Simulation summary

| Compound | Space group | Method | Result |
|---|---|---|---|
| KAgBiCl6 | C2 | r2SCAN+rVV10 | VB1–VB2 splitting in the spin channel of the VBM 0.01 eV |
| Mg2CrTaO6 | No. 11 | r2SCAN+U | VB1–VB2 splitting in the spin channel of the VBM 0.20 eV |
| KAg2(SeO3)2 | No. 2 | r²SCAN | VB1–VB2 splitting in the spin channel of the VBM 0.13 eV |
| CsCrSe3 | No. 2 | r2SCAN+rVV10 | VB1–VB2 splitting in the spin channel of the VBM 0.14 eV |
| Rb2Pr2PaSe6 | C2/m | r2SCAN+rVV10 | VB1–VB2 splitting in the spin channel of the VBM 1.76 eV; magnitude of the VBM offset between spin channels 1.79 eV |
| Tb2NpN4 | Pbam | r²SCAN | VB1–VB2 splitting in the spin channel of the VBM 0.00 eV |
| Na8Cu5O10 | No. 8 | r²SCAN | VB1–VB2 splitting in the spin channel of the VBM 0.00 eV |
| Li3Ni2RuO6 | No. 12 | r2SCAN+U | VB1–VB2 splitting in the spin channel of the VBM 0.12 eV |
| Sr2CuUO6 | No. 12 | r²SCAN | VB1–VB2 splitting in the spin channel of the VBM 0.16 eV |
| Na3HfV2Se6 | No. 12 | r²SCAN | VB1–VB2 splitting in the spin channel of the VBM 0.00 eV |
| Ba2MnS3 | No. 63 | r2SCAN+rVV10 | VB1–VB2 splitting in the spin channel of the VBM 0.00 eV |
| Li4GeV2SiO10 | No. 115 | r2SCAN+U | VB1–VB2 splitting in the spin channel of the VBM 0.00 eV |
| Cs2TlCrBr6 | No. 225 | r2SCAN+U+rVV10 | VB1–VB2 splitting in the spin channel of the VBM 0.33 eV |
| Li2PaRuO6 | R-3 | r²SCAN | VB1–VB2 splitting in the spin channel of the VBM 0.24 eV |
| RaNi4O8 | No. 166 | r2SCAN+U | VB1–VB2 splitting in the spin channel of the VBM 0.09 eV |
| Rb3CeV2O8 | No. 164 | r2SCAN+U | VB1–VB2 splitting in the spin channel of the VBM 2.89 eV; magnitude of the VBM offset between spin channels 2.90 eV |
| hexagonal FeInO3 | - | r2SCAN+U | VB1–VB2 splitting in the spin channel of the VBM 0.00 eV |
| Li3FeV(PO4)2(OH)2 | No. 1 | r2SCAN+U | VB1–VB2 splitting in the spin channel of the VBM 0.52 eV |
| CaBiCoO5 | No. 14 | r2SCAN+U | VB1–VB2 splitting in the spin channel of the VBM 0.16 eV |
| C22H16Cl2CuN8O8 | P-1 | r2SCAN+rVV10 | VB1–VB2 splitting in the spin channel of the VBM 0.05 eV; magnitude of the VBM offset between spin channels 0.02 eV |
| Ba2MnHfTe5 | No. 36 | r2SCAN+rVV10 | VB1–VB2 splitting in the spin channel of the VBM 0.03 eV |
| SrPb2NpO6 | No. 146 | r²SCAN | VB1–VB2 splitting in the spin channel of the VBM 0.29 eV; magnitude of the VBM offset between spin channels 0.36 eV |
| Sr2NiNpS5 | Cmc21 | r²SCAN | VB1–VB2 splitting in the spin channel of the VBM 0.03 eV |
| Yb(SeO3)F | P-1 | r²SCAN | VB1–VB2 splitting in the spin channel of the VBM 0.13 eV |